Simulation summary

## alpha-PbBiVO5, -1% uniaxial strain along [001]
DFT (PBEsol) results
mean atomic volume: 16 A^3/atom

## SrGaSb [No. 156]
DFT (PBEsol) results
formation energy: -0.6 eV per atom

## VNi2 [No. 63]
TASK results
total magnetic moment per atom: 0.2 Bohr magnetons per atom

## PdPt2As2 [No. 166], on the lattice of PdPt2Sb2
PET-OMat-S (machine-learned potential) results
remark: without LO-TO splitting
maximum zone-center phonon frequency (no LO-TO splitting): 168 cm⁻¹

## YRhPtPd [No. 47]
PBEsol+DMFT results
long-time d-shell moment in the paramagnet (maximum over sites): 0.186 μB
largest instantaneous d-shell magnetic moment: 1.200 μB
quasiparticle mass renormalization: 1.158

## HfTaMn2 [P4/mmm]
r2SCAN meta-GGA results
total magnetic moment per atom: 0.1 Bohr magnetons per atom

## GeSi5 [I-4m2]
GFN1-xTB (tight binding) results
mean atomic volume: 22 A^3/atom

## zinc oxide, +1.6% biaxial strain in the (10-10) plane
Tersoff (force field) results
elastic strain energy: 4.188 meV per atom
average of the two in-plane principal stresses (tension taken as positive): 3.617 GPa

## Al2Se5 [I4/m]
DFT-LDA results
calculated VBM–CBM gap: 1.6 eV

## NbMo3Pd8 [No. 12]
r2SCAN meta-GGA results
remark: without LO-TO splitting
maximum zone-center phonon frequency (no LO-TO splitting): 227 cm⁻¹

## AgAl4Si [No. 123]
DFT (PBEsol) results
single-crystal elastic constant C44: 30.63 GPa
Hill-averaged Poisson ratio: 0.337
longitudinal sound speed in the polycrystalline material: 5.826 km/s
transverse acoustic velocity v_T in polycrystalline form: 2.888 km/s
elastic Debye temperature θ_D: 367.2 K

## LaAuS2 [No. 11]
DFT (PBEsol) results
mean atomic volume: 30 A^3/atom

## Ti4C2SiSn [P-6m2]
HSE06 hybrid DFT results
calculated VBM–CBM gap: 0.0 eV

## beta-Cu2HgI4 [I-42m], -1.5% uniaxial strain along [001]
DFT (PBEsol) results
elastic strain energy: 0.353 meV per atom
tension-positive uniaxial stress: -0.238 GPa

## NbCu2Zn3 [No. 123]
r2SCAN meta-GGA results
N(E) within ~0.2 eV of E_F: 0.357 states/eV per atom
direction-averaged Drude plasma frequency: 6.360 eV
unscreened plasma energy in the basal plane: 6.795 eV
ω_p ∥ c: 5.386 eV
⟨ρλ⟩ (orientational average): 9.802 10⁻¹⁶ Ω m²
in-plane ρλ product: 8.759 10⁻¹⁶ Ω m²

## Ca2RhPt3 [No. 166], +4.5% shear strain between [1-100] and [0001]
DFT (PBEsol) results
lowest zone-center optical phonon frequency (negative if imaginary): 77.73 cm⁻¹